Simulation summary

DFT-HSE06 predicts that CaFeF4 (C2/c) has a size of the largest magnetic moment inside any iron atomic sphere of 3.45 μB. DFT-HSE06 predicts that MnLiCsCl4 (No. 11) has a size of the largest magnetic moment inside any manganese atomic sphere of 4.33 μB.